{"compound": "non-crystalline Ga-Zn oxide of metal composition Ga:Zn = 1:5", "system": "H atom (neighbours Zn at 1.71 Å (which has 4 O), Zn at 1.75 Å (3 O); nearest O at 2.42 and 2.52 Å) at interstitial H (charge 0; as H on metal; nearest metals Zn at 1.7 Å, Zn at 1.7 Å, Zn at 2.4 Å, Ga at 3.0 Å and Ga at 3.3 Å)", "method": "HSE06 on r2SCAN geometries", "remark": "a learned potential made the glass; this form is never the stable one in HSE06", "s-like net spin within the atom's PAW radius [electrons]": 0.181}